{"compound": "Sr3NiO4", "space_group": "Pm-3m", "method": "DFT-HSE06", "remark": "not the ground state", "average volume per atom [Å^3/atom]": 15.4}
{"compound": "RuAl2", "space_group": "I4/mmm", "system": "uniaxial strain ∥ [001]: +1%, transverse dimensions constant", "method": "SG4", "ΔE vs. the undeformed cell [meV per atom]": 1.108, "applied uniaxial stress (σ > 0 for tension) [GPa]": 2.719}
{"compound": "HfTiTl4Al6", "space_group": "Fmm2", "method": "DFT-r2SCAN", "unit-cell parameter a [Å]": 8.461, "lattice parameter b [Å]": 8.463, "unit cell dimension c [Å]": 13.86, "calculated density [g/cm^3]": 8.069, "mean nearest-neighbor separation [Å]": 2.775}
{"compound": "RuIrNi3Al5", "space_group": "Cm", "method": "SevenNet-0 (machine-learned potential)", "ΔHf [eV atom⁻¹]": -0.64}
{"compound": "BaBF5", "space_group": "Pmn21", "system": "(001) biaxial strain, ε = +1%", "method": "PET-OMat-S+D3(BJ) (machine-learned potential)", "average volume per atom [Å^3/atom]": 14.2}
{"compound": "Cu2InAlO4", "space_group": "P2/m", "system": "-0.5% biaxial strain in the (100) plane", "method": "PBEsol+U", "electron band mass [m_e]": 0.48}
{"compound": "Lu2In2SeS5", "space_group": "Cm", "method": "r²SCAN+D3(BJ)", "average volume per atom [Å^3/atom]": 25.1}
{"compound": "IrPtCu2Al2", "space_group": "Fmm2", "method": "TM", "computed VBM–CBM gap [eV]": 0.00}
{"compound": "Zr3Ir2Si4", "space_group": "C2/m", "method": "BLYP", "near-Fermi-level density of states (DOS, window half-width ≈ 0.2 eV) [states/eV per atom]": 0.450}
{"compound": "MgCdCl2", "space_group": "R-3m", "method": "rVV10", "ΔHf [eV atom⁻¹]": -1.43}
{"compound": "Hf2PdZn", "space_group": "Fm-3m", "method": "DFT-PBEsol", "lowest zone-center optical phonon frequency (negative if imaginary) [1/cm]": 79.36}
{"compound": "CdI2-type zirconium ditelluride", "system": "uniaxial strain ∥ [11-20]: +2%, transverse dimensions constant", "method": "DFT (LDA)", "near-Fermi-level density of states (DOS, window half-width ≈ 0.2 eV) [states/eV per atom]": 0.304, "mean Fermi velocity ⟨vF⟩ [10⁵ m/s]": 4.097}
{"compound": "C6N4", "space_group": "P21/c", "system": "at 8 GPa", "method": "HSE03", "computed VBM–CBM gap [eV]": 2.24}
{"compound": "Cd3HgTe4", "space_group": "R3m", "method": "Stillinger-Weber (force field)", "average volume per atom [Å^3/atom]": 33.9}
{"compound": "NiAl3", "space_group": "Pmmm", "method": "vdW-DF", "average volume per atom [Å^3/atom]": 14.7}
{"compound": "Mg4BC", "space_group": "P-3m1", "system": "P-3m1 order with 100% unlike pairs", "method": "TM", "ΔHf [eV atom⁻¹]": 0.06}